{"formula": "Cd2 O6 Sr1 W1", "sg": "C2/m", "xc": "r²SCAN+D3(BJ)", "me* [mₑ]": 0.65}